Computed values

When a-Si-Li-B-O (cation ratio Si:Li:B = 58:25:17) is calculated with r²SCAN+rVV10 (remark: a learned potential made the glass), the density (d) is 2.266 g cm⁻³, the Young's modulus (Y) is 62.3 GPa, the mean cationic coordination number ⟨CN⟩ is 3.76, the avg. bond length is 1.670 Å and the per-atom formation energy is -2.81 eV/atom.
We ran DFT-r2SCAN on iron-cobalt-nickel-boron metallic glass (75 at.% Fe, 10 at.% Co, 5 at.% Ni and 10 at.% B) (remark: a learned potential made the glass) and found that its density (d) is 7.661 g cm⁻³, its average coordination number Z is 12.4, its avg. bond length is 2.526 Å and its per-atom formation energy is 0.0695 eV/atom.
When iron-cobalt-tantalum metallic glass (51 at.% Fe, 29 at.% Co and 20 at.% Ta) is calculated with DFT-r2SCAN (remark: a learned potential made the glass), the density (d) is 10.62 g cm⁻³, the average coordination number Z is 12.7, the avg. bond length is 2.639 Å and the per-atom formation energy is 0.0736 eV/atom.
When amorphous Ti67Bi33 oxide is calculated with r²SCAN+rVV10 (remark: a learned potential made the glass), the density (d) is 5.913 g cm⁻³, the Young's modulus (Y) is 91.5 GPa, the mean cationic coordination number ⟨CN⟩ is 5.71, the avg. bond length is 2.081 Å and the per-atom formation energy is -2.75 eV/atom.
We ran r²SCAN+rVV10 on a-Si-Al-Zr-O (cation ratio Si:Al:Zr = 68:19:13) (remark: a learned potential made the glass) and found that its density (d) is 2.690 g cm⁻³, its Young's modulus (Y) is 70.1 GPa, its mean cationic coordination number ⟨CN⟩ is 4.19, its avg. bond length is 1.718 Å and its per-atom formation energy is -3.05 eV/atom.
When amorphous silicon-arsenic-sulfur (20 at.% Si, 5 at.% As and 75 at.% S) is calculated with a learned potential, the mass per unit volume is 1.859 g cm⁻³, the atomic number density is 33.51 atoms/nm³ and the MCN is 2.463.
When amorphous Zr50Ti30Pb20 oxide is calculated with r²SCAN+rVV10 (remark: a learned potential made the glass), the density (d) is 5.703 g cm⁻³, the Young's modulus (Y) is 98.0 GPa, the mean cationic coordination number ⟨CN⟩ is 5.99, the avg. bond length is 2.156 Å and the per-atom formation energy is -3.20 eV/atom.
When amorphous Sb49Se51 is calculated with r²SCAN+rVV10 (remark: a learned potential made the glass), the density (d) is 5.405 g cm⁻³, the Young's modulus (Y) is 21.3 GPa, the average coordination number Z is 2.64, the avg. bond length is 2.699 Å and the per-atom formation energy is -0.132 eV/atom.
We ran r²SCAN+rVV10 on a-Si-Al-O (cation ratio Si:Al = 54:46) (remark: a learned potential made the glass) and found that its density (d) is 2.588 g cm⁻³, its Young's modulus (Y) is 83.7 GPa, its mean cationic coordination number ⟨CN⟩ is 4.15, its avg. bond length is 1.703 Å and its per-atom formation energy is -3.02 eV/atom.
We ran r²SCAN+rVV10 on amorphous As15Te61S24 (remark: a learned potential made the glass) and found that its density (d) is 4.921 g cm⁻³, its Young's modulus (Y) is 18.5 GPa, its average coordination number Z is 2.27, its avg. bond length is 2.607 Å and its per-atom formation energy is 0.0705 eV/atom.
We ran r²SCAN+rVV10 on a-B-Na-Si-Ge-O (cation ratio B:Na:Si:Ge = 37:25:22:16) (remark: a learned potential made the glass) and found that its density (d) is 2.599 g cm⁻³, its Young's modulus (Y) is 43.0 GPa, its mean cationic coordination number ⟨CN⟩ is 4.11, its avg. bond length is 1.846 Å and its per-atom formation energy is -2.42 eV/atom.
We ran DFT-r2SCAN on tungsten-tantalum-boron metallic glass (55 at.% W, 5 at.% Ta and 40 at.% B) (remark: a learned potential made the glass) and found that its density (d) is 15.50 g cm⁻³, its average coordination number Z is 11.3, its avg. bond length is 2.584 Å and its per-atom formation energy is 0.00188 eV/atom.
We ran DFT-r2SCAN on nickel-tantalum-boron metallic glass (65 at.% Ni, 30 at.% Ta and 5 at.% B) (remark: a learned potential made the glass) and found that its density (d) is 12.31 g cm⁻³, its average coordination number Z is 12.0, its avg. bond length is 2.597 Å and its per-atom formation energy is -0.152 eV/atom.
We ran a learned potential on amorphous germanium-silicon-arsenic-sulfur (25 at.% Ge, 10 at.% Si, 24 at.% As and 41 at.% S) and found that its mass per unit volume is 3.297 g cm⁻³, its atomic number density is 38.12 atoms/nm³ and its MCN is 2.90.
When amorphous antimony-tellurium-sulfur (5 at.% Sb, 56 at.% Te and 39 at.% S) is calculated with r²SCAN+rVV10 (remark: a learned potential made the glass), the density (d) is 4.682 g cm⁻³, the Young's modulus (Y) is 17.1 GPa, the average coordination number Z is 2.22, the avg. bond length is 2.583 Å and the per-atom formation energy is 0.0971 eV/atom.
We ran r²SCAN+rVV10 on a-Si-La-Ti-Al-O (cation ratio Si:La:Ti:Al = 50:21:19:10) (remark: a learned potential made the glass) and found that its density (d) is 3.630 g cm⁻³, its Young's modulus (Y) is 79.7 GPa, its mean cationic coordination number ⟨CN⟩ is 4.89, its avg. bond length is 1.972 Å and its per-atom formation energy is -3.23 eV/atom.
We ran r²SCAN+rVV10 on amorphous P-doped SiO2 (16 cation % P) (remark: a learned potential made the glass) and found that its density (d) is 2.289 g cm⁻³, its Young's modulus (Y) is 59.3 GPa, its mean cationic coordination number ⟨CN⟩ is 4.02, its avg. bond length is 1.611 Å and its per-atom formation energy is -2.82 eV/atom.
We ran DFT-r2SCAN on nickel-iron-boron metallic glass (38 at.% Ni, 34 at.% Fe and 28 at.% B) (remark: a learned potential made the glass) and found that its density (d) is 7.695 g cm⁻³, its average coordination number Z is 12.1, its avg. bond length is 2.380 Å and its per-atom formation energy is -0.0688 eV/atom.